Computed values

Q: What does r²SCAN+rVV10 give for an isolated slab with 2 metal-atom layers built from bulk P42/nmc ZrO₂ in the (101) orientation (3.6 × 3.6 × 5.2 Å cell setting, bare surfaces, lateral lattice parameters relaxed, areas from the unrelaxed slab) (remark: not checked against measurements; the film left that phase as it relaxed, and what it became depends on the search; the k-mesh can miss a band edge)?
A: The ionisation energy (mean of both faces) is 7.77 eV, the electron affinity averaged over both surfaces is 3.19 eV and the theoretical band gap Eg (counting any surface states) is 4.59 eV.

Q: What does HSE06 on r²SCAN+rVV10 geometries give for a free-standing Hf₀.₅Zr₀.₅O₂ slab (parent phase: non-polar orthorhombic Pbcn, orientation: (110), cation layers: 3) (orientation given in the axes of a 5.0 × 5.7 × 5.2 Å cell, Hf planes alternating with Zr planes, both faces clean) (remark: not checked against measurements; the k-mesh can miss a band edge)?
A: The ionisation energy (mean of both faces) is 7.41 eV, the electron affinity averaged over both surfaces is 1.72 eV and the theoretical band gap Eg (counting any surface states) is 5.69 eV.

Q: What does r²SCAN+rVV10 give for an unsupported 7-cation-layer HfO₂ (201) slab cleaved from the antipolar Pbca phase (hkl relative to a 10.0 Å × 5.2 Å × 5.0 Å cell, unpassivated) (remark: the same calculation in HSE06 missed its lab check; the k-mesh can miss a band edge)?
A: The ionization energy (IE) from the bulk VBM to the mean vacuum level of the two faces is 6.51 eV.